Simulation summary

At the DSH level, a Na_Cd^× center in CdNa2GeSe4 [I-4] (32-atom supercell) (remark: doubtful: the k-mesh, or the interpolation on it, may be too coarse) shows a calculated largest eigenvalue gap in the neighborhood of the Fermi level of 2.727 eV.
At the rVV10 level, TiSnS3Se [Pm] (remark: doubtful: the gap is so narrow that the bands may be inverted) shows a CBM effective mass of 0.84 m_0.
According to DFT-r2SCAN, C substituting for Ge (site 1 of 11) in Ge11Si5 [P1] (1 in 44) has a substitutional energy of 2.0 eV.
At the DFT-PBEsol level, the (010) surface of Sc3Ir2Co [Cmmm] (20.1 Å film) shows a work function of 4.1 eV.
At the mTASK level, the (010) surface of CuYSrSe3 [P2_1/m] (t_film = 8.1 Å) shows a CBM depth below vacuum of 1.9 eV.
At the vdW-DF-cx level, a neutral P vacancy (site 2 of 2) in In7P2Sb5 [Cm] (42-atom cell, from the pure elements) (remark: doubtful: it includes the strain energy of another functional's geometry) shows a defect formation enthalpy ΔH_f of 1.6 eV.
At the DFT-PBEsol level, YLa4Mg3 [P4/mmm] shows a lowest Γ-point phonon frequency excluding acoustic modes (imaginary reported as negative) of 48.65 cm⁻¹.
According to Hartree-Fock, Zn5HgS3Te3 [P3m1] has a calculated largest eigenvalue gap in the neighborhood of the Fermi level of 6.029 eV and a calculated occupied-unoccupied gap of 6.029 eV.